Simulation summary

PET-MAD, by classical dynamics predicts that Li2SO4 (I-42d) (element: Li, temperature: 600, vacancies: 2) (remark: perhaps an upper limit) has a base-10 logarithm of the lithium tracer diffusivity D* (or its upper bound) at 600 K and 2% vacancies on the Li sublattice, by MD using a universal MLIP of -5.98 cm²/s.
PET-MAD, by classical dynamics gives Li3SO4F (P4/nmm) (element: Li, temperature: 600, vacancies: 2) (remark: an upper limit) a base-10 logarithm of the lithium tracer diffusivity D* (or its upper bound) at 600 K and 2% vacancies on the Li sublattice, by MD using a universal MLIP of -6.88 cm²/s and a log₁₀ of the MD-simulated 600 K Li ionic conductivity σ (Li vacancy fraction 2%, universal MLIP, may be an upper limit) of -1.73 S/cm.